| Formula | Symmetry | Case | Functional | Remark | Result |
|---|---|---|---|---|---|
| aqueous-phase Si–O bond scission in the SiO2 model cluster Si(OSiH3)3-OH by H2O with the assistance of H2PO4⁻ | - | 3 further explicit waters, etchant at 1 mol/L, associative path | ωB97M-V/SMD//B3LYP-D4 | this method missed its lab check; in ωB97M-V/SMD it lies below a neighboring minimum, so is no barrier from that side | Gibbs free energy of TS3 (H transfer) relative to the separated reactants at 25 °C 54.5 kJ/mol |
| non-crystalline In-Zn oxide of metal composition In:Zn = 1:2 | - | Zn atom (neighbours O at 1.83, 1.88 and 1.99 Å; nearest metal Zn at 2.88 Å; 2.19 Å from the defect) at an O vacancy (charge +2; the missing O was bonded to 2 In and 1 Zn; nearest metals In at 2.1 Å, Zn at 2.2 Å, In at 2.3 Å, Zn at 2.6 Å and Zn at 3.2 Å) | r²SCAN | not checked against measurements; a learned potential made the glass; without the cell's charged background, about 0.2 eV higher per unit of positive charge; with the core hole its sign may differ | Zn 1s binding energy shift in the initial-state approximation, relative to the Zn mean in the pristine film 1.33 eV; Zn 1s binding energy shift in the initial-state approximation, relative to the same atom without the defect 1.20 eV |
| α-cristobalite SiO2(101) with a single-silanol density of 4.9 nm⁻² | - | band of the Si-O stretch of OH bonded to Hf and Si (mixed with the motion of the slab's own bonds; bend of OH bonded to Si; 2 modes per cell) at the reacting site after the step O-HfCl3* + N2H4 → O-HfCl2(NHNH2)* + HCl (earlier: HfCl4 binds at O-H and loses Cl as HCl), 1.6 nm² cell | r²SCAN+rVV10 | such values missed their lab check in r2SCAN+rVV10; the product may have lower forms; less sure, as it couples to atoms that were held | mean harmonic wavenumber weighted by IR intensity 834 cm⁻¹ |
| MeCp adsorbed on Al-terminated D023-ZrAl3(110) | - | - | r²SCAN+rVV10//rev-vdW-DF2 | the same calculation in rev-vdW-DF2 missed its lab check | E_form using CH4 gas and H2 gas as references 6.08 eV |
| (110)-oriented silicon in which every top surface atom carries one H atom | - | etch step F2(g) → F (on the site's neighbour Si) + F (on the site's own Si), with the surface's Si-Si parted (the first reaction of F2 near the Si-Si back bond of (*Si)(*SiH)SiF2; once the site has reacted with 1 HF), 1.25 nm² cell | transition-state theory on RPBE//r²SCAN+rVV10 | r2SCAN+rVV10 missed its lab check on barriers; another bond may react more easily; the saddle may be that of another motion | log10 reaction rate (s⁻¹ per free site, from gas, 1 Torr, 25 °C) 2.2; log10 reaction rate (s⁻¹ per free site, from gas, 1 Torr, 250 °C) 3.0; log10 reaction rate (s⁻¹ per free site, from gas, 1 Torr, 600 °C) 3.5 |
| bixbyite In2O3 | Ia-3 | Os_In, on the In site with 6 O neighbours at a mean 2.19 Å, net spin 2 μB at charge +3 and 3 μB at charge +2, in a metastable form at charge +2 | r²SCAN | such energies were too low in their lab check | Eem for electron capture at q = +3 (vertical, if radiative) 0.27 eV |
| Si2H6 adsorbed on Rh(111) precovered with 2.5 Me-amd per nm² | - | 1.57 nm² cell, Me-amd: N,N'-dimethylacetamidinate | RPBE//rev-vdW-DF2 | the same calculation in rev-vdW-DF2 missed its lab check on clean surfaces; it may split as it lands | adsorption energy E_ads (negative = bound) 0.14 eV |
| Si–Si oxidation reaction between the HO2⁻ anion and the Si(SiH3)F2–SiH3 molecular cluster model of silicon in water | - | 2 further explicit waters, etchant at 1 mol/L, multistep oxidation | ωB97M-V/C-PCM//B3LYP-D4 | this method missed its lab check; the change with temperature is unreliable | log10(k_Eyring/s⁻¹) per bond at 80 °C with 1 mol/L etchant 8.3 |
| Ti at the Si site near the interface of HfO2/SiO2 on Si0.75Ge0.25(001) pseudomorphic to Si | - | 3.2 Å into the Si0.75Ge0.25 from interface 1, the upper (001) face of Si0.75Ge0.25 against SiO2 | r²SCAN | one site in one model; shallow levels aren't counted | thermodynamically stable charge state for EF at the Si0.75Ge0.25 valence band maximum 0.00 e; q (EF at Si0.75Ge0.25 CBM) -1 e |
| amorphous indium gallium zinc oxide with an atomic ratio of In:Ga:Zn = 5:1:6 | - | In atom (bonded to 5 O; to 4 O without the defect; 2.86 Å from the defect) at an O vacancy holding two H (charge 0; as one H on metal and a hydroxyl; the missing O was bonded to 2 In and 1 Ga; nearest metals Ga at 1.9 Å, In at 2.3 Å, In at 2.5 Å, Zn at 3.2 Å and Zn at 3.8 Å) | LAK on r²SCAN geometries | such values missed their lab check, which had only other elements; a learned potential made the glass; it may ionize in a larger cell | ¹¹⁵In quadrupole coupling C_Q (eQV_zz/h) 155 MHz |
| ferroelectric Pca2_1 Hf0.5Zr0.5O2(001) film sandwiched between Ti-terminated TiN(111) electrodes under short-circuit conditions | - | 8 cation planes thick, ordered alloy, rock-salt TiN strained to fit the film, abrupt single-domain model, polarization counted from cubic fluorite, polarized from bottom to top, with one added O atom between cation planes 1 and 2 from the bottom, one per 79 Å², neutral cell | PBEsol on r²SCAN+rVV10 geometries | not checked against measurements; the film became distorted at an interface | uncorrected formation energy of the extra O referenced to O2 at 0 K -2.47 eV |
| amorphous In-Ga-Zn oxide (In:Ga:Zn = 4:1:1) | - | In atom (bonded to 6 O at 2.15 to 2.25 Å), defect-free, quenched sample 7 | r²SCAN with semicore states | such values missed their lab check, which had only other elements; a learned potential made the glass | ¹¹⁵In quadrupole coupling C_Q (eQV_zz/h) 176 MHz |
| the aqueous equilibrium [Y(C2O4)(H2O)7]⁺ + C2O4²⁻ ⇌ [Y(C2O4)2(H2O)4]⁻ + 3 H2O | - | ligand, in any protonation state: oxalate | r²SCAN-D4/SMD//B3LYP-D4 with 12 explicit outer waters | the same calculation in ωB97M-V/SMD missed its lab check; the method's mean absolute error on like measurements is 2.9 log units | lg K for complex formation at 25 °C 6.6 |
| a-HfO2/a-InGaZn4O7 stack | - | added F atom (bonded to 2 Zn at 2.07 to 2.10 Å and 1 In at 2.10 Å; 2.5 Å into the amorphous InGaZn4O7 from the interface) at an O vacancy with added 2 F (charge 0; 1.3 Å into the amorphous InGaZn4O7 from the interface) in a stack | HSE | one small model of the interface | F IAO charge (ground state) -0.65 e |
| C | Fd-3m | Ge on C's site next to a vacancy of C, charge 0, spin 1, about D3d symmetry | HSE | such values missed their lab check; not corrected for spin contamination | axial ZFS DSS from the spin-spin interaction alone 1213 MHz; magnitude of the zero-field splitting parameter E (spin-spin contribution only) 0.00 MHz |
| bare wurtzite ZnO(10-10) | - | surface Zn atom (bonded to 3 O, and to N of the adsorbate; level with the adsorbate-free surface's top heavy atom; one of 2 alike) beside the adsorbed product of the step ZrCp(NMe2)3 → Zr(C5H5)(NMe2)2* + NMe2*, coverage 0.75 per nm² | PBEsol ΔSCF on r²SCAN+rVV10 geometries | its lab check passed, but had no case like this; the product may have lower forms | Zn 2p3/2 relative binding energy (substrate line set to zero) 0.59 eV |
| Si_2Ge≡Ge• dangling bond with added F, near the SiO2/relaxed Si0.75Ge0.25(001) interface | - | 1.4 Å into the Si0.75Ge0.25 from interface 1 | HSE | one site in one model; the site was built around H, so may be tight; a lower structure may be missing; not checked against measurements | binding energy of F relative to a free F atom (positive if bound), charge state 0 before and after binding 4.46 eV; binding energy (BE) relative to gas-phase atomic F (EF − E_VBM = 0 in Si0.75Ge0.25, positive means bound) 4.30 eV; F binding energy relative to the gas-phase atom (positive when bound, EF midway between the VBM and CBM of Si0.75Ge0.25) 4.46 eV; BE w.r.t. free F atom (positive = bound, EF at Si0.75Ge0.25 CB edge) 4.25 eV |
| non-crystalline Ga-Zn oxide of metal composition Ga:Zn = 1:5 | - | O atom (bonded to 1 Ga and 3 Zn; 3.87 Å from the defect) at an O vacancy (charge 0; the missing O was bonded to 1 Ga and 3 Zn; nearest metals Ga at 1.5 Å, Zn at 1.6 Å, Zn at 2.7 Å, Zn at 2.8 Å and Zn at 3.1 Å) | r²SCAN | such values missed their lab check; a learned potential made the glass | ¹⁷O C_Q 2.82 MHz; electric field gradient asymmetry parameter 0.88 |
| 4H-SiC | - | Cr_C, 4H polytype, quasi-cubic (k) C site, neutral, 2 unpaired electrons, Cr relaxed off the site, like an interstitial beside a vacancy, 1e20 defects/cm³ | PBEsol (partly with r²SCAN force constants) + T-matrix and Boltzmann transport | the same calculation in r2SCAN missed its lab check; leaves out scattering by the defect's spin or reorientation; from a small supercell, whose images affect the defect strongly | average phonon-defect scattering rate at 2 THz 0.80 ns⁻¹; average phonon-defect scattering rate at 3 THz 5.7 ns⁻¹; average phonon-defect scattering rate at 4 THz 39 ns⁻¹; average phonon-defect scattering rate at 6 THz 270 ns⁻¹; average phonon-defect scattering rate at 8 THz 190 ns⁻¹; average phonon-defect scattering rate at 12 THz 170 ns⁻¹ |
| Ni_3/TiO2(110) (rutile, clean surface) | - | unreacted with the surface | GGA-PBEsol | the same calculation in r2SCAN+rVV10 missed its lab check; depends on the slab's thickness | E(heaped or upright) − E(flat-lying) 0.01 eV |
| polar Pca2_1 Hf0.5Zr0.5O2(001) slab between the (110) faces of two tungsten electrodes shorted together | - | 8 cation planes thick, ordered alloy, bcc W strained to fit the film, abrupt single-domain model, polarization counted from cubic fluorite, with Al in place of all the outermost cations and 1/2 O removed for each outermost cation at its top interface | LDA on r²SCAN+rVV10 geometries | not checked against measurements; such voltages were far off in lab checks, mostly with the wrong sign | built-in bias from the top-minus-bottom electron barrier difference at zero electric displacement 0.24 V |
| Al(CH3)3 adsorbed on Al-terminated RuAl(100) precovered with 3.1 (Cp) per nm² | - | 1.61 nm² cell | rev-vdW-DF2 | - | adsorbate Al–C bond length 1.98 Å |
| Pr-doped monoclinic Hf0.5Zr0.5O2 (P21/c) with Pr on 6.25% of cation sites and charge-compensating vacancies on 1.56% of O sites | - | stress-free, one quasi-random Hf15Zr15Pr2O63 cell | r²SCAN | not checked against measurements; 4f levels left out | calculated band gap Eg (counting any defect levels) 4.08 eV |
| shorted capacitor of polar (Pca21) Hf0.5Zr0.5O2 (001) on Ti-ended TiN(111) and under W(110) | - | 8 cation planes thick, ordered alloy, rock-salt TiN and bcc W strained to fit the film, abrupt single-domain model, polarization counted from cubic fluorite, polarized away from the top interface | TASK on r²SCAN+rVV10 geometries | the same calculation in HSE06 missed its lab check; the film became distorted at an interface | n-type Schottky barrier with polarisation pointing towards the interface 0.53 eV |
| non-crystalline Ga-Zn oxide of metal composition Ga:Zn = 1:1 | - | Zn atom (bonded to 5 O; to 4 O without the defect; 2.44 Å from the defect) at interstitial H (charge +1; as a hydroxyl; nearest metals Ga at 2.4 Å, Zn at 2.4 Å, Ga at 3.0 Å, Zn at 3.1 Å and Zn at 3.5 Å) | r²SCAN | such values missed their lab check; a learned potential made the glass | ⁶⁷Zn quadrupolar coupling constant C_Q -11.2 MHz; electric field gradient asymmetry parameter 0.83 |
| amorphous In-Zn oxide (In:Zn = 1:3) | - | Zn atom (bonded to 4 O; 2.72 Å from the defect) at interstitial H (charge -1; as a hydroxyl; nearest metals In at 2.5 Å, Zn at 2.5 Å, Zn at 2.6 Å, Zn at 2.6 Å and Zn at 2.7 Å) | HSE06 on r²SCAN geometries | such values missed their lab check; a learned potential made the glass; it may ionize in a larger cell; metals trap two of the electrons, and in HSE06 such forms are almost never as stable as charge +1; includes a lasting rearrangement of the glass | ⁶⁷Zn quadrupolar coupling constant C_Q 20.3 MHz |
| zinc-blende GaP | - | Te_P-V_Ga associate, charge +1, spin 3/2, about C3v symmetry, nucleus: Te with 3 Ga at 2.68 Å, part of the defect, 3.52 Å from the atom with the most spin | HSE | the ground state is unsure; the isotropic part lacks core polarization; in a test radical the isotropic part was over 25% off the all-electron value | isotropic ¹²⁵Te hyperfine coupling a -629 MHz; anisotropic ¹²⁵Te hyperfine constant b (A∥ = a + 2b) -50.5 MHz |
| (V_N + F) near the interface of polar-oriented GaN with overlying Si3N4 | - | 1.4 Å into the GaN from interface 1, the Ga face, (0001), of GaN against Si3N4 | HSE | one site in one model; shallow levels aren't counted | thermodynamically stable charge state for EF at the GaN valence band maximum 2 e; q (EF at GaN CBM) 0.00 e |
| Si on Al's site near the interface of Al2O3 on Si(001) | - | 2.5 Å into the amorphous Al2O3 from interface 2, the lower (001) face of Si against Al2O3, at a site bonded to 4 O | r²SCAN | one site in one model; shallow levels aren't counted; includes a wider rearrangement of the stack | Fermi-level-independent charge state within the band gap of Si 1 e |
| tetragonal VAl3 | I4/mmm | D022 structure, in tension along [100], other stresses relaxed | RPBE | past the first instability in r2SCAN | Cauchy stress at 13.8% tensile strain 17.8 GPa; Cauchy stress at 14.4% tensile strain 17.7 GPa; Cauchy stress at 15% tensile strain 16.5 GPa |
| 1T-HfS2 | P-3m1 | Ti_i | r²SCAN+rVV10 with HSE06 band edges | a lower state may be missing; not converged with the cell's size; less sure for a partly filled d or f shell; a charge may not be stable; the guest may have taken a host atom's site | ε(4+/3+) − Ev 0.67 eV; Ec − ε(4+/3+) 1.18 eV |
| non-crystalline In-Ga oxide of metal composition In:Ga = 1:1 | - | O atom (bonded to 1 In and 2 Ga; 3.02 Å from the defect) at an O vacancy with one H 3.2 Å away (charge -1; as H on metal; the missing O was bonded to 1 In and 2 Ga; the metals nearest to the vacant site are In at 1.7 Å, Ga at 1.7 Å, Ga at 2.2 Å, Ga at 2.6 Å and Ga at 3.5 Å) | r²SCAN | not checked against measurements; a learned potential made the glass; metals trap two of the electrons, and in HSE06 such forms are almost never as stable as charge +1; includes a lasting rearrangement of the glass; without the cell's charged background, about 0.2 eV higher per unit of positive charge; with the core hole its sign may differ | O 1s binding energy shift in the initial-state approximation, relative to the O mean in the pristine film 0.10 eV; O 1s binding energy shift in the initial-state approximation, relative to the same atom without the defect 0.01 eV |